Ta3Zr3C4 (P-3m1, trigonal), at a pressure of 5 GPa
functional: PET-OMat-S (machine-learned potential)
cell volume per atom: 14.3 Å³ per atom